Computed values

baddeleyite-type HfO2, molybdenum interstitial, charge +3, spin 1/2, about C1 symmetry, nucleus: Mo with 7 O at 2.03 to 2.29 Å and 1 Hf at 2.50 Å, part of the defect and with the most spin by r2SCAN on HSE06 geometries (remark: transition-metal guests' couplings missed their lab check; the orbital term is left out, and may be large) → isotropic ⁹⁵Mo hyperfine coupling a 37.2 MHz, axial ⁹⁵Mo hyperfine coupling b (A∥ = a + 2b) -23.0 MHz